Calculated properties

r2SCAN ΔSCF gives an O atom (neighbours Ga at 1.83 Å (which has 4 O), Zn at 2.05 Å (5 O), Zn at 2.20 Å (5 O), In at 2.27 Å (6 O); 3.55 Å from the defect) at an O vacancy (charge +2; the missing O was bonded to 1 In, 2 Ga and 1 Zn; nearest metals In at 2.4 Å, Ga at 2.5 Å, Zn at 2.5 Å, Ga at 2.7 Å and Ga at 3.3 Å) in low-density amorphous structure of InGaZnO$_{4}$ at 5.53 grams per cubic centimetre (remark: not checked against measurements; a learned potential made the glass; without the cell's charged background, about 0.2 eV higher per unit of positive charge) an E$_{B}$(O 1s) − ⟨E$_{B}$(O 1s, defect-free film)⟩ of 0.09 eV.
PBEsol ΔSCF on r2SCAN+rVV10 geometries gives an O atom (in C4H11HfO3; bonded to H and Hf; accepting an H bond from O) of the adsorbed product of the step O-Hf(OEt)3* + H2O → O-Hf(OH)(OEt)2* + EtOH (earlier: Hf(OEt)4 monomer binds at O-H and loses OEt as EtOH) on silanol-terminated SiO$_{2}$ (α-cristobalite, (101) face) with 4.9 single ≡Si–OH sites per nm² (surface coverage 0.61 nm⁻²) (remark: not checked against measurements; the product may have lower forms) a XPS chemical shift of O 1s vs. O bonded to 2 H in H$_{2}$O(g) of -2.25 eV.